First-principles data

crystal  case  functional  remark  result
m-phase HfO2(010) film between TiN(001) contacts with 7.5 added oxygen atoms per square nanometer  O atom (bonded to 3 Hf at 2.06 to 2.17 Å; 2.7 Å from the defect's centre; 4.7 Å into the monoclinic HfO2(010) from the electrode's outer plane) at Ti on Hf's site (2.9 Å into the monoclinic HfO2(010) from the electrode's outer plane) in a stack  PBEsol ΔSCF on r²SCAN geometries  atoms' shifts narrowly missed their lab check; one small model of the interface; the oxide's binding energies are probably too high  O 1s core-electron binding energy (CEBE) from the Fermi level, with one-line calibration to experiment 530.31 eV
α-quartz SiO2(10-10) with 7.6 vicinal OH/nm²  surface O atom (bonded to H and Si, and to Al of the adsorbate; donating an H bond to O; level with the adsorbate-free surface's top heavy atom) beside intact adsorbed AlMe2Cl, surface coverage 0.76 nm⁻²  r²SCAN ΔSCF on r²SCAN+rVV10 geometries  its lab check passed, but had no case like this  O 1s binding energy (referenced to the vacuum level of the adsorbate-free surface, calibrated to one measured line) 539.12 eV; binding energy offset of the oxygen 1s photoemission peak from the substrate's own peak 1.00 eV; initial-state contribution to the O 1s core-level shift relative to the substrate peak 0.86 eV; core-hole screening contribution to the O 1s BE shift relative to the substrate signal 0.14 eV